crystal	space group	system	functional	result
intermetallic Fe2Co	P-3m1, trigonal	-	DFT-LDA	density of states within about 0.2 eV of the Fermi level 0.601 states/eV per atom; spin polarisation near the Fermi level -21.15 %; largest spin moment on one atom 2.609 μB
potassium sodium magnesium telluride (KNaMgTe2)	I-4m2, tetragonal	-	DFT (PBEsol)	lowest optical phonon at the zone centre (negative if imaginary) 41.82 cm⁻¹; mean electronic relative permittivity 5.172; long-wavelength refractive index (mean over directions) 2.274
intermetallic Nb2Mn	I4/mcm, tetragonal	-	hybrid DFT (HSE06)	elastic constant C13 71.48 GPa; elastic constant C33 241.9 GPa; elastic constant C44 55.66 GPa; largest spin moment on one atom 3.352 μB; Poisson's ratio (Hill average) 0.336; longitudinal speed of sound in a polycrystal 4.891 km/s
RbMgH2F	P4/mmm	+2.25% uniaxial strain along [110]	SOGGA11	lowest optical phonon at the zone centre (negative if imaginary) 107.0 cm⁻¹; mean electronic relative permittivity 2.916; long-wavelength refractive index (mean over directions) 1.708